Simulation summary

Task: estimate the r2SCAN shifted to the HSE06 gap result for SrN₃F (P2₁/m, monoclinic).
Answer: static index of refraction (electronic only) 1.78, ε_inf 3.16, real part of the complex refractive index at 589 nm 1.81, long-wavelength Δn 0.693, refractive-index anisotropy at 589 nm 0.756 and photon energy at which the direct absorption coefficient reaches 1 μm⁻¹ 6.03 eV